Relaxed structures from a DFT study of Li on Al's site next to Si on Al's site in AlN (P63mc)

They can include metastable forms, forms that only their symmetry keeps from distorting, and reference structures, such as a clean host or a free molecule. Many lattices were held, and may come from another functional. Learned potentials proposed many of the starting structures, and made any amorphous part.

A supercell with the defect (78 Al, 1 Li, 80 N and 1 Si atoms, charge -1), relaxed in r2SCAN:
160
Lattice="-12.4285 0 0 6.2142 -5.3817 9.9579 -1.5536 13.4542 0" pbc="T T T"
Li -12.45 1.795 0.022
Al -9.337 1.768 0.004
Al -6.212 1.8 0.007
Al -10.901 4.474 -0.001
Al -4.656 4.487 0
Al -3.107 7.183 0
Al -10.883 9.845 0.009
Al -4.663 9.863 0
Al -1.536 9.864 0.008
Al -9.322 12.576 0.001
Al -3.107 12.604 0.004
N -10.867 -0.911 1.791
N -7.769 -0.898 1.894
N -4.66 -0.898 1.896
N -1.552 -0.907 1.903
N -9.316 1.788 1.903
N -6.216 1.796 1.907
N -3.117 1.796 1.909
N -10.868 4.492 1.91
N -7.77 4.483 1.9
N -4.664 4.488 1.904
N -1.56 4.493 1.912
N -9.317 7.18 1.898
N -6.216 7.175 1.898
N -3.109 7.183 1.903
N 0 7.175 1.902
N -10.874 9.861 1.9
N -7.766 9.867 1.893
N -4.662 9.861 1.9
N -1.55 9.867 1.9
N 0 1.791 2.063
Al -10.895 0.921 2.471
Al -7.768 0.901 2.492
Al -4.657 0.9 2.489
Al -1.538 0.912 2.479
Al -9.329 3.585 2.487
Al -6.215 3.589 2.492
Al -3.102 3.585 2.488
Al -0.001 3.567 2.476
Al -10.872 6.275 2.489
Al -7.77 6.275 2.486
Al -4.659 6.279 2.488
Al -1.555 6.275 2.491
Al -9.314 8.968 2.493
Al -6.216 8.969 2.489
Al -3.11 8.971 2.494
Al 0.001 8.962 2.494
Al -10.865 11.653 2.477
Al -7.763 11.659 2.487
Al -4.659 11.66 2.486
Al -1.563 11.662 2.477
N -9.328 -1.794 4.365
N -6.216 -1.797 4.382
N -3.109 -1.802 4.385
N 0.012 -1.789 4.373
N -7.763 0.895 4.388
N -4.667 0.895 4.389
N -1.578 0.882 4.405
N 1.579 0.87 4.388
N -9.319 3.586 4.395
N -6.215 3.589 4.398
N -3.11 3.59 4.397
N 0.002 3.614 4.406
N -7.768 6.277 4.385
N -4.659 6.281 4.39
N -1.556 6.289 4.398
N 1.558 6.288 4.392
N -9.317 8.972 4.388
N -6.217 8.97 4.384
N -3.108 8.974 4.395
N 0 8.97 4.388
Al 0 1.79 4.911
Al -7.768 -0.9 4.979
Al -4.662 -0.899 4.981
Al -1.558 -0.899 4.977
Al 1.56 -0.9 4.993
Al -9.318 1.786 4.979
Al -6.214 1.789 4.983
Al -3.111 1.789 4.98
Al -7.77 4.485 4.983
Al -4.659 4.486 4.982
Al -1.551 4.488 4.978
Al 1.553 4.49 4.979
Al -9.318 7.18 4.985
Al -6.216 7.178 4.968
Al -3.109 7.179 4.986
Al 0.004 7.177 4.985
Al -7.766 9.868 5
Al -4.668 9.866 4.988
Al -1.55 9.87 4.98
Al 1.557 9.868 4.98
N -6.206 -3.593 6.889
N -3.115 -3.594 6.884
N -0.001 -3.588 6.876
N 3.105 -3.581 6.863
N -7.775 -0.9 6.864
N -4.655 -0.898 6.866
N -1.554 -0.908 6.88
N 1.553 -0.902 6.885
N -6.215 1.79 6.883
N -3.112 1.797 6.883
N 0.002 1.791 6.85
N 3.111 1.796 6.881
N -7.764 4.491 6.892
N -4.663 4.491 6.89
N -1.556 4.489 6.883
N 1.559 4.489 6.882
N -9.308 7.169 6.879
N -6.214 7.17 6.855
N -3.115 7.175 6.895
N 0.004 7.178 6.887
Al 0.003 3.581 7.45
Al -6.215 -1.796 7.518
Al -3.117 -1.799 7.473
Al 0 -1.795 7.476
Al 3.114 -1.798 7.48
Al -7.768 0.884 7.478
Al -4.661 0.885 7.478
Al -1.55 0.896 7.45
Al 1.551 0.899 7.459
Al -6.214 3.58 7.471
Al -3.106 3.588 7.467
Al 3.108 3.589 7.468
Al -7.754 6.292 7.456
Al -4.678 6.287 7.461
Al -1.551 6.281 7.47
Al 1.565 6.283 7.478
Al -6.223 8.955 7.503
Al -3.111 8.978 7.478
Al 0.009 8.978 7.479
Al 3.109 8.977 7.517
N 4.554 -4.542 9.338
N -6.212 -1.673 9.341
N -4.54 -4.669 9.366
N -1.54 -4.48 9.374
N 1.533 -4.477 9.373
N -3.115 -1.813 9.371
N -0.003 -1.787 9.374
N 3.1 -1.787 9.374
N -4.643 0.915 9.374
N -1.554 0.895 9.36
N 1.552 0.906 9.365
N 4.645 0.915 9.374
N -6.213 3.582 9.371
N -3.108 3.604 9.368
N -0.001 3.583 9.36
N 3.118 3.609 9.371
N -7.664 6.324 9.4
N -4.735 6.292 9.405
N -1.565 6.282 9.37
N 1.564 6.259 9.375
Al 3.129 -3.597 9.956
Al -1.566 -0.905 9.955
Al 4.684 -0.911 9.957
Al -6.215 1.775 9.956
Al -3.103 1.798 9.955
Al -0.003 1.79 9.953
Al -1.549 4.487 9.953
Si -6.197 7.19 9.956
Al 0.011 7.185 9.952
